DFT results

Within r2SCAN+rVV10, hexagonal Y₅C₂Te₃ (space group P-6m2) is found to have a first-stage gravimetric Mg uptake capacity of 5.7 %. Within DFT-r2SCAN, trigonal Sc₃MgO (space group P3m1) is found to have a first-stage gravimetric Mg uptake capacity of 83.2 %. Ti4Tc2O (space group Fd-3m) was studied in DFT-r2SCAN, where its first-stage gravimetric Mg uptake capacity equals 3.0 %. tetragonal Sc₄Cu₂O (space group I4/mmm) was studied in DFT-r2SCAN, where its first-stage gravimetric Mg uptake capacity equals 3.8 %.